Calculated properties

compound, theory, result
Al-terminated Al3Ti(110) slab with Ag substituted at one Al site 4.0 Å below the surface, rev-vdW-DF2, height of Ag above the clean surface's top atoms -3.88 Å; displacement of Ag from the lattice site 0.08 Å; distance from Ag to the nearest Ti 2.81 Å; distance from Ag to the nearest Al 2.81 Å; Bader charge of Ag -1.15 e; largest displacement of a host atom 0.18 Å
Ag in place of one Ru atom 4.6 Å below the Ru(10-10) surface, rev-vdW-DF2, height of Ag above the clean surface's top atoms -4.59 Å; displacement of Ag from the lattice site 0.00 Å; distance from Ag to the nearest Ru 2.70 Å; Bader charge of Ag -0.14 e; largest displacement of a host atom 0.06 Å